Calculated properties

1. MgCu5 (space group F-43m), neutral Mg-on-Cu antisite (MgCu) (6-fold site), 48-site supercell: PBEsol density of states within about 0.4 eV of the Fermi level 0.362 states/eV per atom
2. Ge2SeTe (space group R3m): HSE06 theoretical widest gap near the Fermi level 0.780 eV, theoretical gap between filled and empty levels 0.780 eV
3. NbSe5, Br substituting for Se (next to 1 Nb and 2 Se) in a sheet, 1 in 30: PBEsol density of states within about 0.4 eV of the Fermi level 0.363 states/eV per atom
4. Sr2Ir2Sn (space group C2/c): HSE06 (remark: doubtful: it includes the strain energy of another functional's geometry) formation energy -0.52 eV/atom